1. Si dangling-bond center (•Si≡N3) with its Si replaced by Sb near the interface between SiO2 and the underlying Si3N4, 6.8 Å into the amorphous Si3N4 from interface 1: TASK (remark: one site in one model; a metastable level in HSE06; the defect moves or rebonds away from this site; the same calculation in HSE06 missed its lab check) (-1/-2) charge transition level above the a-Si3N4 VBM 2.22 eV
2. H interstitial near the Si3N4–Si(001) interface, 0.3 Å into the Si from interface 2, bonded to 1 N at charge +1, bonded to 1 Si at charge -1: HSE06 (remark: one site in one model; a metastable level; the H stays a proton, with its electrons on the stack's own atoms; this method missed its lab check) (0/-1) charge transition level above the a-Si3N4 VBM 1.76 eV, (0/-1) charge transition level below the CBM of amorphous Si3N4 2.69 eV